## N-doped tetragonal (P42/nmc) Hf0.5Zr0.5O2 with N on 3.12% of anion sites and charge-compensating O vacancies on 1.56% of O sites, 0% biaxial strain relative to the polar phase's (111) plane, lowest-energy orientation for this phase, one Hf16Zr16O61N2 SQS cell
HSE06 on r2SCAN+rVV10 geometries results
remark: not checked against measurements
calculated band gap (counting any defect levels): 5.2 eV

## amorphous In-Ga-Zn oxide (In:Ga:Zn = 2:3:1), Ga atom (bonded to 4 O; 3.43 Å from the defect) at an O vacancy with one H 2.0 Å away (charge -1; as H on metal; the missing O was bonded to 1 In and 2 Ga; the metals nearest to the vacant site are In at 1.5 Å, Ga at 2.0 Å, Ga at 2.6 Å, Zn at 3.3 Å and Ga at 3.4 Å)
LAK on r2SCAN geometries results
remark: such values missed their lab check; a learned potential made the glass; it may ionize in a larger cell; metals trap two of the electrons, and in HSE06 such forms are almost never as stable as charge +1
⁷¹Ga NMR quadrupolar coupling parameter C_Q: 9.6 MHz

## low-cristobalite SiO2(101) (single-silanol coverage: 4.9 nm⁻²), band of the antisymmetric Hf-Cl stretch of Cl bonded to Hf (one mode per cell) at the reacting site after the step Sn-O-H* + HfCl4 → Sn-O-HfCl3* + HCl (earlier: SnCl4 binds at O-H and loses Cl as HCl, then H2O replaces the grafted group's Cl with OH, releasing HCl (three times)), lateral cell size 1.6 nm²
GGA-PBEsol results
remark: such values missed their lab check in r2SCAN+rVV10; the product may have lower forms; less sure, as it couples to atoms that were held
vibrational frequency in the harmonic approximation: 311 1/cm

## SH/H-terminated Ge(100)-(2×1) (one of each per dimer, all SH on the same side of the dimer row), Hf atom (in C6H18HfN3; bonded to 3 N, and to S of the surface) of the adsorbed product of the step S-H* + Hf(NMe2)4 → S-Hf(NMe2)3* + HNMe2, surface coverage 0.78 nm⁻²
PBEsol ΔSCF on r2SCAN+rVV10 geometries results
remark: its lab check passed, but had no case like this; its calibration, in a metal, may not carry over; the product may have lower forms; less sure for a transition metal in a compound
Hf 4f7/2 BE (vs. E_vac of the adsorbate-free surface, one-point calibration to experiment): 19.90 eV

## clausthalite (lead selenide), tin dopant on a selenium site, using elemental reference phases for the atomic chemical potentials
r2SCAN+rVV10 with HSE06 band edges results
remark: a lower state may be missing; not checked against measurements
formation energy with the Fermi level at midgap: 2.96 eV
energetically most favorable charge state, Fermi level halfway between VBM and CBM: -2 e

## precursor complex in the gas-phase ligand metathesis of TaHCl4 with BH3 giving TaH2Cl3 and BH2Cl, total electron spin 0
ωB97X-D3(BJ) results
relative entropy at 298 K and 1 bar (vs. separated reactants): -171.2 J/(mol K)
length of the extra tantalum-boron bond connecting the two reaction partners: 2.23 Å
Mayer bond order (MBO) of the additional Ta–B bond linking the reactants: 0.64
length of the extra tantalum-hydrogen bond connecting the two reaction partners: 2.03 Å
Mayer bond order (MBO) of the additional Ta–H bond linking the reactants: 0.32
length of the extra hydrogen-boron bond connecting the two reaction partners: 1.26 Å

## wurtzite GaN [P63mc], Li on Ga's site next to Sn on Ga's site, in its lowest form at each charge
HSE results
remark: the spin is unsure; not checked against measurements
lowest principal value of the elastic dipole tensor for q = +1, EF = E_VBM (positive = expansive): 9.5 eV
intermediate principal component of the defect elastic dipole in charge state +1, Fermi energy at the valence-band maximum, positive for a defect that expands the host: 12.2 eV
largest principal elastic dipole component, q = +1, Fermi level referenced to and set at the VBM (positive sign for lattice dilation): 13.6 eV

## vitreous InGaZnO4, reaction Zn-O + H2 → Zn-H + H-O of one molecule with one Zn-O bond, final state, representative 2.06 Å Zn–O bond, attacked Zn with 5 O neighbours, leaving O with 2 Zn + 2 In neighbours at 84°, 115°, 138° to the bond
r2SCAN+rVV10 results
remark: a learned potential made the glass; other bonds change too; reducing the cations instead may be far more favourable
attacked-Zn Bader charge: 1.15 e
Bader charge on the leaving O atom: -1.29 e
Bader charge of the molecule's attacking hydrogen: -0.42 e
QTAIM charge of the transferred H atom: 0.57 e

## titanium monosilicide (TiSi) [Pnma], beryllium diffusing by the vacancy mechanism, substituting for Si, with an Si vacancy partner, cell setting b < c < a
optB86b-vdW on r2SCAN geometries results
remark: not checked against measurements; activation energies built on it missed their lab check
activation energy for migration in the [010] direction: 2.61 eV
upper bound on the migration barrier for three-dimensional diffusion: 3.18 eV
maximum saddle-point energy of the dopant-moving jumps, with the lowest dopant–vacancy pair as zero: 1.41 eV

## the gas-phase oxidative addition Ir(EtCp)(CO) + CH3CH2I → Ir(C2H5)(EtCp)I(CO)
r2SCAN-D4//ωB97X-D3(BJ) results
remark: the same calculation in ωB97M-V missed its lab check on transition metals' reaction enthalpies; strong spin-orbit coupling is left out
ΔrH(298 K): -260.6 kJ mol⁻¹

## gas-phase protolysis Pt(acac)2 + H2O2 → Pt(acac)(OOH) + Hacac, Hacac: acetylacetone (enol), acac: acetylacetonate
ωB97X-D3(BJ) results
entropy change of the reaction at 298 K and 1 bar: 40.7 J/(mol K)
zero-point energy correction to the reaction enthalpy: 0.7 kJ mol⁻¹

## 4H-silicon carbide, complex of a fluorine interstitial defect and a magnesium dopant on a silicon site, ground-state structure at each charge state q
DD-r2SCAN results
remark: the spin is unsure; not checked against measurements
charge-state transition level (+/0) referenced to the VBM: 0.69 eV
pressure coefficient of the (+1/0) charge transition level with respect to the valence band edge: 2 meV/GPa
pressure derivative of the (+1/0) level depth below the conduction-band minimum: 1 meV/GPa

## B3 aluminum arsenide, complex of the arsenic vacancy and a carbon dopant on an arsenic site, charge state 0
r²SCAN results
Bader charge of one Al atom 1.6 Å from the defect center: 1.98 e
q_Bader(Al) averaged over 2 atoms 2.8 Å from the defect center: 2.06 e
q_Bader(Al) averaged over 2 atoms 3.1 Å from the defect center: 1.50 e
q_Bader(As) averaged over 2 atoms 3.3 Å from the defect center: -1.94 e
q_Bader(As) averaged over 2 atoms 3.4 Å from the defect center: -2.00 e
Bader charge of one Al atom 3.9 Å from the defect center: 2.06 e

## molybdenum (Mo) [Im-3m], ordered Ni-for-Mo substitution (1 per 16 Mo sites), charge-neutral Mo15Ni cell with Pm-3m symmetry
RPBE results
mean a-axis lattice parameter in terms of the host cell: 3.160 Å

## non-crystalline In–Ga–Zn oxide with [In]:[Ga]:[Zn] = 2:1:3, Zn atom (bonded to 4 O; 3.95 Å from the defect) at an O vacancy (charge +2; the missing O was bonded to 1 In, 1 Ga and 2 Zn; nearest metals Zn at 2.1 Å, Zn at 2.3 Å, In at 2.4 Å, Ga at 2.4 Å and Zn at 3.3 Å)
r²SCAN results
remark: not checked against measurements; a learned potential made the glass; without the cell's charged background, about 0.2 eV higher per unit of positive charge; with the core hole its sign may differ
initial-state contribution to the Zn 1s binding energy shift from the average over Zn atoms in the defect-free film: -0.27 eV
change in the atom's initial-state Zn 1s binding energy on introducing the defect: -0.04 eV

## Ta4N3 [I4/mmm], Cu on N's site, vacancy-ordered rock-salt structure, the lowest of the inequivalent sites
PBEsol on r2SCAN geometries results
remark: not checked against measurements
Cu impurity formation energy, referenced to bulk Cu and N2: 5.90 eV

## monoclinic ZrO2 [P21/c], S on O's site, charge -1, spin 1/2, on the O site with 3 Zr at a mean 2.09 Å, about C1 symmetry, nucleus: S with 4 Zr at 2.39 to 3.07 Å and 2 O at 2.69 to 2.72 Å, part of the defect, 2.42 Å from the atom with the most spin
r2SCAN on HSE06 geometries results
remark: the isotropic part lacks core polarization
³³S Fermi contact hyperfine coupling: -2.99 MHz
anisotropic ³³S hyperfine parameter b (A∥ = a + 2b): -0.12 MHz

## undercoordinated Si atom with three O neighbours near the interface in model 2 of SiO2 on Si(001), 2.6 Å into the amorphous SiO2 from interface 1, total charge 0, reaction: Si-F + H2O → Si-OH + HF
RPBE + transition-state theory with a kT/h prefactor results
remark: one path at one site in one model; not checked against measurements
log10 of the ZPE-corrected forward rate constant in s⁻¹ at 125 °C: -9.6
log10 of the ZPE-corrected forward rate constant in s⁻¹ at 400 °C: -0.2
log10 of the ZPE-corrected reverse rate constant in s⁻¹ at 125 °C: 4.7
log10 of the ZPE-corrected reverse rate constant in s⁻¹ at 400 °C: 8.3

## hydrolytic cleavage of the silicon–oxygen bond of the low-k organosilicate model compound Si(CH3)(OH)2-OH by H3O⁺ in aqueous acid, associative pathway, 3 additional explicit waters, etchant concentration 1 mol/L
ωB97M-V/SMD//B3LYP-D4 results
remark: this method missed its lab check; probably too high, as the hydronium must stay beside the bond
gas-phase electronic contribution to the activation free energy at 25 °C: -54.5 kJ mol⁻¹
contribution of implicit solvation to the free energy of activation at 25 °C: 52.5 kJ mol⁻¹
zero-point energy contribution to the Gibbs free energy of activation at 25 °C: 20.6 kJ mol⁻¹
thermal enthalpy contribution to the Gibbs free energy of activation at 25 °C: -4.7 kJ mol⁻¹
−TΔS‡ at 25 °C: 62.6 kJ mol⁻¹

## amorphous gallium zinc oxide with an atomic Ga:Zn ratio of 1:1, O atom (bonded to 1 Ga and 2 Zn; 3.73 Å from the defect) at an O vacancy (charge 0; the missing O was bonded to 1 Ga and 3 Zn; nearest metals Zn at 1.5 Å, Zn at 1.6 Å, Zn at 1.9 Å, Ga at 1.9 Å and Zn at 3.7 Å)
HSE06 on r2SCAN geometries results
remark: such values missed their lab check; a learned potential made the glass
NQCC C_Q for ¹⁷O: 6.05 MHz

## [Bi(H2PO4)2(H2O)4]+ in water, distorted pentagonal pyramidal, singlet, ligand bound by 2 phosphoryl O, protonated at phosphoryl O ×4; ligand, in any protonation state: phosphate
ωB97M-V/SMD//B3LYP-D4 with no outer waters results
smallest Wiberg bond order of the Bi–O–P bonds to the ligand: 0.36
highest Wiberg bond order from Bi to the ligand's phosphoryl O: 0.52
smallest Wiberg bond order among the Bi–OH2 bonds: 0.20
WBI_max(Bi–OH₂): 0.27

## gas-phase proton-transfer ligand exchange between MoO2I2 and CH3CH(CH3)OH forming MoO2(CH3CH(CH3)O)I + HI
transition-state theory with Eckart tunneling on PW6B95-D3(BJ)//ωB97X-D3(BJ) results
remark: the same calculation in ωB97M-V missed its lab check on rates
log10 k at 100 °C (high-pressure limit, k in cm³ molecule⁻¹ s⁻¹): -20.5
log10 k at 200 °C (high-pressure limit, k in cm³ molecule⁻¹ s⁻¹): -19.5
log10 k at 300 °C (high-pressure limit, k in cm³ molecule⁻¹ s⁻¹): -18.8
log10 k at 400 °C (high-pressure limit, k in cm³ molecule⁻¹ s⁻¹): -18.3

## H occupying a single Si vacancy 3.5 Å below the δ-Ni2Si(100) surface with Ni termination, b < a < c, H sits off-centre in its vacancy, formation of the vacancy included
r2SCAN+rVV10 on rescaled rev-vdW-DF2 geometries results
remark: the same calculation in rev-vdW-DF2 missed its lab check on pure metals; the clean slab may be magnetic
E_sub(H_Si), references ½ H2 gas and solid Si: 2.08 eV

## acetic acid adsorbed on hydroxylated α-Al2O3(1-102), with 4.1 terminal OH and 4.1 bridging OH per nm², adsorbed without dissociation, 0.82/nm²
RPBE-D3//r2SCAN+rVV10 results
remark: not checked against measurements; a bond of the surface opens
E_ads (negative for stable adsorption): -1.50 eV

## monoclinic hafnium oxide, complex of a scandium dopant on a hafnium site and a lanthanum dopant on a hafnium site, charge -1, spin 1/2, about C1 symmetry, nucleus: O with 1 Sc at 2.04 Å, 1 Hf at 2.07 Å, 1 O at 2.11 Å and 1 La at 2.35 Å, with the most spin
r2SCAN on HSE06 geometries results
remark: this charge is never the stable one; in a test radical the isotropic part was over 25% off the all-electron value
isotropic hyperfine interaction with the oxygen-17 nucleus: -81.9 MHz
anisotropic ¹⁷O hyperfine coupling constant b (A∥ = a + 2b): -77.0 MHz

## β-Si3N4(0001) with 6.0 NH2 and 6.0 NH per nm², C atom (in a molecule with no bond to the surface; bonded to N and 3 C; one of 2 alike) of intact adsorbed SiH2(NHtBu)2, coverage 0.67 per nm²
HSE06 ΔSCF on r2SCAN+rVV10 geometries results
remark: its lab check passed, but had no case like this
C 1s BE (vs. E_vac of the adsorbate-free surface, one-point calibration to experiment): 290.38 eV

## N/Rh(100) with 10.5 N atoms nm⁻² adsorbed on the originally clean surface, lateral cell area of 1.15 nm²
r2SCAN+rVV10 results
remark: a rebuilt layer, which a real surface needn't reach; its electronic state is in doubt; r2SCAN+rVV10's magnetism here may be an artefact
average Bader charge on added N atoms coordinated to 3 Rh: -0.71 e
mean N-Rh bond distance for added N coordinated to 3 Rh: 1.884 Å

## an extra Mg atom in amorphous Na2Si2O5, charge +2, Fermi level at mid-gap, mean over cells' lowest sites
HSE06 on r2SCAN geometries results
remark: not checked against measurements; a learned potential made the glass
solution energy relative to an isolated Mg atom: -4.88 eV

## B4 zinc oxide, complex of a tin dopant on a zinc site and a silver dopant on a zinc site, ground-state structure at each charge state q
r²SCAN results
remark: not checked against measurements
lowest principal value of the elastic dipole tensor for q = +1, EF = E_VBM (positive = expansive): 12.0 eV
intermediate principal component of the defect elastic dipole in charge state +1, Fermi energy at the valence-band maximum, positive for a defect that expands the host: 19.0 eV
largest principal elastic dipole component, q = +1, Fermi level referenced to and set at the VBM (positive sign for lattice dilation): 20.3 eV

## tungsten trioxide (WO3) [P21/c], nickel interstitial defect
HSE results
remark: a lower state may be missing; this method missed its lab check on levels
ZPL (e⁻ capture at q = +3): 1.85 eV
E_rel (e⁻ capture at q = +3): 2.12 eV

## rutile tin dioxide, bismuth dopant on a tin site, ground-state structure at each charge state q
DD-r2SCAN results
remark: the supercell may bias an open shell's anisotropy; not checked against measurements
dE_f/dε for biaxial strain in the (001) plane, tension positive, q = 0: -120 meV/%
strain derivative of the defect formation energy under uniaxial tension along [100], charge state 0: -24 meV/%

## reaction CH3CH2OH* → CH3CHOH* + H* on Ru(0001) precovered with 1.3 DMPD per nm², 1.59 nm² cell, dmpd: 2,4-dimethylpentadienyl
r2SCAN+rVV10//rev-vdW-DF2 results
remark: not checked against measurements
reaction energy with each species adsorbed separately: -0.28 eV